r2SCAN meta-GGA run on Sr2SbI (space group R-3m, rhombohedral) finished: shear modulus G = 15 GPa, Young's modulus = 36 GPa
r2SCAN meta-GGA run on Ni4RhIn (space group P3m1, trigonal) finished: shear modulus G = 49 GPa, Young's modulus = 134 GPa
r2SCAN meta-GGA run on lithium iron nitride (space group Pmma, orthorhombic) finished: shear modulus G = 90 GPa, Young's modulus = 211 GPa
r²SCAN+rVV10 run on AgTiF6 (space group P4/m, tetragonal) finished: shear modulus G = 14 GPa, Young's modulus = 38 GPa
r2SCAN meta-GGA run on manganese arsenide (space group P63/mmc, hexagonal) finished: shear modulus G = 41 GPa, Young's modulus = 104 GPa
DFT-LDA run on VPtSi (space group Pnma, orthorhombic) finished: shear modulus G = 93 GPa, Young's modulus = 245 GPa
r2SCAN meta-GGA run on Sm2MoMn3Ge4 (space group Pm, monoclinic) finished: shear modulus G = 39 GPa, Young's modulus = 102 GPa
r²SCAN+rVV10 run on AlSi5B23 (space group P1, triclinic) finished: shear modulus G = 133 GPa, Young's modulus = 317 GPa
r2SCAN meta-GGA run on ScBN2 (space group I-42d, tetragonal) finished: shear modulus G = 123 GPa, Young's modulus = 315 GPa
r²SCAN+U run on Al3MoO6 (space group R3, rhombohedral) finished: shear modulus G = 123 GPa, Young's modulus = 314 GPa
r2SCAN meta-GGA run on Mn4Ga3Ge (space group P4/mmm, tetragonal) finished: shear modulus G = 62 GPa, Young's modulus = 152 GPa
r2SCAN meta-GGA run on Hf2V3Ga (space group P63/mmc) finished: shear modulus G = 53 GPa, Young's modulus = 139 GPa